[DFT-r2SCAN] GaMnCrC (P-3m1): gallium 4p occupation number per atom = 2.3, normalized first moment of the occupied Ga 4p projected density of states about EF = -3.93 eV, carbon 2p occupation number per atom = 3.3, normalized first moment of the occupied C 2p projected density of states about EF = -4.84 eV
[DFT-r2SCAN] OsTb2B6 (Pbam): unscreened free-carrier plasma energy ħω_p = 1.68 eV, minimum unscreened ħω_p over polarizations = 1.24 eV, lowest plasmon energy ħω_pl = 19.90 eV, solar absorptance of an opaque sample = 56 %, VLT (10 nm film) = 27 %, hyperbolic bandwidth = 0.00 eV